Simulation summary

Crystal	Space group	System	Method	Remark	Result
weberite-type Ag2ZnAlF7	-	substitutional Hg on the Ag site (HgAg) (8-fold site), 1 in 8	mBEEF	-	net spin magnetic moment per cell 1 μB; maximum local spin moment 0.515 μB
high-pressure clinoenstatite (MgSiO3)	C2/c	B substituting for Si, 1 in 8	DFT (r2SCAN)	-	net spin magnetic moment per cell 1 μB; maximum local spin moment 0.611 μB
CuMn2Se4	Fd-3m	neutral Mn-on-Cu antisite defect (MnCu), 28-atom cell	hybrid DFT (HSE06)	-	net spin magnetic moment per cell 34 μB; maximum local spin moment 4.373 μB
strontium orthogermanate	P21/c	substitutional H on the O site (HO) (site 3 of 4), 1 in 16	DFT (PBEsol)	-	net spin magnetic moment per cell 1 μB; maximum local spin moment 0.141 μB
InGa6As7	R3m	neutral vacant Ga site (VGa) (site 1 of 6), 42-atom cell	DFT (PBEsol)	doubtful: it relaxed to a cell whose proportions differ from the given one's by over 8%	net spin magnetic moment per cell 0.556 μB; maximum local spin moment 0.075 μB
SnI2O6F2	-	substitutional Cl on the O site (ClO) (site 1 of 3) in a sheet, 1 in 18	DFT (r2SCAN)	-	net spin magnetic moment per cell 1 μB; maximum local spin moment 0.154 μB
InGa2AlAs4	Pmm2	neutral vacant As site (VAs) (next to 2 Al and 2 In), 32-atom cell	DFT (r2SCAN)	-	net spin magnetic moment per cell 0.926 μB; maximum local spin moment 0.109 μB
YHBrI	-	neutral vacant H site (VH) in a sheet, 36-atom cell	DFT (PBEsol)	-	net spin magnetic moment per cell 1 μB
LuBiO4	C2/c	neutral vacant Lu site (VLu), 24-atom cell	revTPSS	-	net spin magnetic moment per cell 3 μB; maximum local spin moment 0.641 μB
CsMgBr3	P63/mmc	neutral Br interstitial, 30-atom cell	PBEsol+SOC	-	net spin magnetic moment per cell 0.993 μB; maximum local spin moment 0.311 μB; maximum magnitude of the site-projected orbital moment 0.007 μB
TlNiGaF6	P312	neutral Tl self-interstitial (Tl_i), 27-atom cell	DFT (r2SCAN)	-	net spin magnetic moment per cell 5 μB; maximum local spin moment 1.650 μB
WPt6Ni	P4/mmm	neutral Ni vacancy, 32-atom cell	DFT (PBEsol)	doubtful	net spin magnetic moment per cell 1.991 μB
Mg2Zn3SSe4	R3m	substitutional Bi on the Mg site (BiMg) (site 2 of 2), 1 in 8	r2SCAN+rVV10	-	net spin magnetic moment per cell 1 μB; maximum local spin moment 0.313 μB
NaFeSO4F	P-1	substitutional H on the O site (HO) (site 4 of 4), 1 in 16	DFT (PBEsol)	doubtful: the cell isn't fully relaxed	net spin magnetic moment per cell 1.366 μB; maximum local spin moment 3.454 μB
W3MoS4Se2Te2	P3m1	substitutional P on the S site (PS) (site 4 of 4), 1 in 16	r2SCAN0	doubtful	net spin magnetic moment per cell 0.500 μB; maximum local spin moment 0.074 μB
CsLi2YBr6	P1	neutral Br vacancy (site 6 of 6), 30-atom cell	BEEF-vdW	-	net spin magnetic moment per cell 1 μB; maximum local spin moment 0.242 μB